Calculated properties

ωB97M-V//r²SCAN+rVV10 gives the reaction Sn* + 4 F* + 3 HCOOH(g) → Sn vacancy + SnF(HCOO)3(g) + 3 HF(g) at a top Sn atom (originally bonded to 6 F) on SnF<sub>4</sub> (001) (simulation cell with a 1.65 nm² cross-section parallel to the surface) (remark: r2SCAN+rVV10 missed its lab check on which materials etch) an overall ΔE per removed atom of 3.80 eV. HSE06-D3(BJ)//r²SCAN+rVV10 predicts that the reaction Pd* + 2 Cl* + N2H4(g) → Pd vacancy + PdCl2(N2H4)(g) at a top Pd atom (originally bonded to 4 Cl) on α-PdCl<sub>2</sub>(110) (simulation cell with a 1.55 nm² cross-section parallel to the surface) (remark: not checked against measurements) has an overall ΔE per removed atom of 3.58 eV. r²SCAN+rVV10 predicts that the reaction Al* + 3 F* + en(g) → AlF3(en)(g) (en = ethylenediamine) at the added Al atom (originally bonded to 5 F) on α-AlF<sub>3</sub> (01-12) surface with one additional AlF<sub>3</sub> unit on it (simulation cell with a 1.92 nm² cross-section parallel to the surface) (remark: not checked against measurements) has an overall ΔE per removed atom of 1.32 eV. RPBE//r²SCAN+rVV10 gives the etch reaction LaCl3(s) + PEt3(g) → LaCl3(PEt3)(g) of bulk LaCl3 (P63/m) (remark: only r2SCAN+rVV10 has a lab check's verdict) an overall ΔE per removed atom of 0.65 eV. r²SCAN+rVV10 predicts that the reaction Li* + F* + 2 THF(g) → Li vacancy + LiF(THF)2(g) at a top Li atom (originally bonded to 5 F) on LiF (100) (simulation cell with a 1.18 nm² cross-section parallel to the surface) (remark: not checked against measurements) has an overall ΔE per removed atom of 2.51 eV. HSE06-D3(BJ)//r²SCAN+rVV10 predicts that the reaction Hf* + 4 F* + CH3CN(g) → Hf vacancy + HfF4(CH3CN)(g) at a top Hf atom (originally bonded to 6 F; already out on the surface, 6.3 Å from its lattice site) on fluorinated (-111) facet of m-HfO<sub>2</sub> carrying 18.3 F per square nanometre (rebuilt surface structure, A<sub>cell</sub> = 1.31 nm²) (remark: not checked against measurements; the surface has many rebuilt forms, and lower ones may exist; the surface is metastable, as it has a lower form) has an overall ΔE per removed atom of 1.67 eV. rev-vdW-DF2//r²SCAN+rVV10 predicts that the reaction Hf* + 4 F* + 3 HCOOH(g) → HfF(HCOO)3(g) + 3 HF(g) at the added Hf atom (originally bonded to 6 F) on HfF<sub>4</sub>(100) + 1 HfF<sub>4</sub> unit (simulation cell with a 1.52 nm² cross-section parallel to the surface) (remark: r2SCAN+rVV10 missed its lab check on which materials etch) has an overall ΔE per removed atom of 2.01 eV. RPBE//r²SCAN+rVV10 gives the reaction Zr* + 4 F* + 2 Si(CH3)3(OCH3)(g) → Zr vacancy + ZrF2(OCH3)2(g) + 2 SiF(CH3)3(g) at a top Zr atom (originally bonded to 6 F) on a-ZrF<sub>4</sub> (simulation cell with a 1.39 nm² cross-section parallel to the surface) (remark: r2SCAN+rVV10 missed its lab check on which materials etch; one site of one small amorphous model) an overall ΔE per removed atom of 1.03 eV. HSE06-D3(BJ)//r²SCAN+rVV10 predicts that the etch reaction CuCl2(s) + SMe2(g) → CuCl2(SMe2)(g) of bulk CuCl2 (C2/m) (remark: only r2SCAN+rVV10 has a lab check's verdict) has an overall ΔE per removed atom of 0.75 eV. RPBE//r²SCAN+rVV10 predicts that the reaction Pb* + 2 F* + Ga(NMe2)3(g) → Pb vacancy + PbF(NMe2)(g) + GaF(NMe2)2(g) at a top Pb atom (originally bonded to 7 F) on β-PbF<sub>2</sub>(111) slab (simulation cell with a 1.35 nm² cross-section parallel to the surface) (remark: r2SCAN+rVV10 missed its lab check on which materials etch; may include a rearrangement of the surface; the vacancy's form may be peculiar to r2SCAN+rVV10) has an overall ΔE per removed atom of 2.83 eV. r²SCAN+rVV10 predicts that the etch reaction InF3(s) + 3 CF3COOH(g) → In(CF3COO)3(g) + 3 HF(g) of InF<sub>3</sub> (bulk) (R-3c) has an overall ΔE per removed atom of 2.27 eV. ωB97M-V//r²SCAN+rVV10 gives the etch reaction MnCl2(s) + C2H6(g) → MnCl(C2H5)(g) + HCl(g) of MnCl<sub>2</sub> (bulk) (R-3m) (remark: only r2SCAN+rVV10 has a lab check's verdict) an overall ΔE per removed atom of 4.67 eV. ωB97M-V//r²SCAN+rVV10 gives the reaction Ti* + 4 F* + 3 H(Me2amd)(g) → Ti vacancy + TiF(Me2amd)3(g) + 3 HF(g) (Me2amd = N,N'-dimethylacetamidinate) at a top Ti atom (originally bonded to 4 O and 2 F) on (101) facet of anatase TiO<sub>2</sub>, fluorinated with 10.3 F per nm² (simulation cell with a 1.16 nm² cross-section parallel to the surface) (remark: r2SCAN+rVV10 missed its lab check on which materials etch) an overall ΔE per removed atom of 5.32 eV. rev-vdW-DF2//r²SCAN+rVV10 predicts that the etch reaction SrF2(s) + HBr(g) → SrFBr(g) + HF(g) of SrF<sub>2</sub> (bulk) (Fm-3m) (remark: only r2SCAN+rVV10 has a lab check's verdict) has an overall ΔE per removed atom of 3.86 eV. rev-vdW-DF2//r²SCAN+rVV10 predicts that the reaction Cu* + Br* + Hacac(g) → Cu vacancy + Cu(acac)(g) + HBr(g) at a top Cu atom (originally bonded to 3 Br) on CuBr (110) (simulation cell with a 1.78 nm² cross-section parallel to the surface) (remark: r2SCAN+rVV10 missed its lab check on which materials etch; the whole slab distorted, so it may not be the real surface) has an overall ΔE per removed atom of 2.86 eV. rev-vdW-DF2//r²SCAN+rVV10 predicts that the etch reaction CrF3(s) + Hacac(g) → CrF2(acac)(g) + HF(g) of CrF<sub>3</sub> (bulk) (R-3c) (remark: only r2SCAN+rVV10 has a lab check's verdict) has an overall ΔE per removed atom of 2.24 eV.